With r2SCAN+rVV10, we obtain for Tl6SBr4 [P4/mnc] a band centre from the valence band top (filled shells, Br 4p) of -2.48 eV. Calculations on BaLaGaS4 (barium lanthanum gallium sulfide) [P2_1/m] with r2SCAN+rVV10 yield a band centre from the valence band top (filled shells, Ga 4s) of -8.06 eV, an electrons per atom (filled shells, Ga 4p) of 1.8, an electrons per atom (filled shells, S 3p) of 4.9 and a band centre from the valence band top (filled shells, S 3p) of -2.08 eV. Calculations on BiICl2 [C2/m] with r2SCAN+rVV10 yield a band centre from the valence band top (filled shells, Cl 3p) of -2.21 eV. With DFT (r2SCAN), we obtain for AgScSeS [R3m] a band centre from the valence band top (filled shells, S 3p) of -2.94 eV. Calculations on NaGdTeS [R3m] with r2SCAN+rVV10 yield a band centre from the valence band top (filled shells, Te 5p) of -1.63 eV, an electrons per atom (filled shells, S 3p) of 4.9 and a band centre from the valence band top (filled shells, S 3p) of -2.76 eV. Calculations on CuGa3As2Te2 [P-4m2] with r2SCAN+rVV10 yield a band centre from the valence band top (filled shells, Te 5p) of -3.43 eV. With r2SCAN+rVV10, we obtain for Tl3SBr [C2/m] a band centre from the valence band top (filled shells, Br 4p) of -3.06 eV. With r2SCAN+rVV10, we obtain for CsRbZrTe3 [C2/c] a band centre from the valence band top (filled shells, Te 5s) of -10.23 eV, an electrons per atom (filled shells, Te 5p) of 4.8 and a band centre from the valence band top (filled shells, Te 5p) of -1.75 eV.